bare Si(100), with buckled dimers (p(2×2)) versus amorphous SiO2 with 4.1 OH per nm², initial uptake of GeCl4 with no inhibitor, precursor at 10 Pa by transition-state theory on r2SCAN+rVV10 (no better than guessing on published processes) (remark: this method missed its lab check on sticking probabilities; first steps on ideal surfaces, not a film's selectivity; one patch of a glass that a learned potential made; the reference surface relaxed to a lower form; the slab has a lower form; this approach missed its lab check on selectivity; uptake on SiO2 may be too high; uptake on bare Si may be too low) -> log10 of the uptake rate on bare Si over that on SiO2 (400 °C) 5.7, log10 of the uptake rate on bare Si over that on SiO2 (500 °C) 5.1, log10 of the uptake rate on bare Si over that on SiO2 (600 °C) 4.7